Calculated properties

r2SCAN+rVV10 gives bis(tert-butylimido)bis(dimethylamido)molybdenum adsorbed on a full inhibitor layer of bis(dimethylamino)dimethylsilane (bound by SiMe2(NMe2)2 + H* → SiC4H12N* + C2H7N; 2.1 per nm²) on amorphous SiO2 with 4.1 OH per nm² (1.45 nm² cell) (remark: one patch of a glass that a learned potential made; the slab has a lower form) a closest C···H contact, C of the molecule to H of an inhibitor of 2.69 Å, a height of the precursor Mo atom above the topmost heavy atom of the undisturbed layer of 2.2 Å and a net charge of the adsorbed molecule by Bader charge analysis of 0.01 e.